First-principles data

| Compound | Functional | Remark | Atomic exchange rate per path, adatom with surface atom, at 25 °C [s⁻¹] | Atomic exchange rate per path, adatom with surface atom, at 100 °C [s⁻¹] | Atomic exchange rate per path, adatom with surface atom, at 250 °C [s⁻¹] | Atomic exchange rate per path, adatom with surface atom, at 400 °C [s⁻¹] |
|---|---|---|---|---|---|---|
| single Ru adatom on the Cu_0.75Mg_0.25 top layer of Cu(111) | transition-state theory on PBEsol with r²SCAN+rVV10's prefactor | not checked against measurements; functionals disagree on its spin; the added element's arrangement is assumed; the prefactor is assumed, and may be tenfold off | 0.0030 | 3.1 | 8700 | 710000 |
| W_1 on Mo(100) | transition-state theory on RPBE with PBEsol's prefactor | the same calculation in r2SCAN+rVV10 missed its lab check on barriers; the prefactor is assumed, and may be tenfold off | 2.6e-14 | 4.4e-09 | 0.0040 | 8.1 |
| a single Mo adatom on Ta(110) with Cr in a quarter of its top layer | transition-state theory on PBEsol | not checked against measurements; the added element's arrangement is assumed; the prefactor is assumed, and may be tenfold off | 31 | 4800 | 1.5e+06 | 3.6e+07 |